DFT results

Crystal & Case & Theory & Remark & net spin moment inside the atomic spheres of the NH$_3$ at 154.3 fs [μB] \\
\hline
AlN(0001) terminated by NH$_2$ on 75 % and NH$_3$ on 25 % of the top-layer Al atoms & recoil ejection of NH3 from the surface, kick along the outward normal to the group NH3 as a whole, which has 1 N-Al bond to the surface and whose N lies 0.61 Å below the highest atom, 1.00 nm² cell at 0 K, one trajectory after a recoil of 2.618 eV & r²SCAN molecular dynamics & may be off, as the trajectory didn't conserve energy well & 0.00 \\